DFT results

Q: What does WC give for trigonal PdHgS2 (space group P3m1) (remark: doubtful: it includes the strain energy of another functional's geometry)?
A: The energy of formation is -0.17 eV/atom.